Calculated properties

Task: estimate the rev-vdW-DF2 result for the reaction HCOOH* → HCO* + OH* on Ir(111) precovered with 1.9 hfac per nm² (1.61 nm² cell, hfac: hexafluoroacetylacetonate).
Answer: C–O distance in the transition state, breaking bond 1.96 Å, magnitude of the TS imaginary frequency with the slab atoms held fixed 244 cm⁻¹, net Bader charge on the adsorbate in the activated complex -0.51 e and E_ZPE(TS) − E_ZPE(IS) -0.05 eV

Task: estimate the rev-vdW-DF2 result for the surface reaction CH3NC(CH3)(O)NCH3(ads) → Me-amd(ads) + O(ads) on Co(0001) (Me-amd: N,N'-dimethylacetamidinate).
Answer: C–O distance in the transition state, breaking bond 1.64 Å, magnitude of the TS imaginary frequency with the slab atoms held fixed 297 cm⁻¹, net Bader charge on the adsorbate in the activated complex -1.34 e and E_ZPE(TS) − E_ZPE(IS) -0.04 eV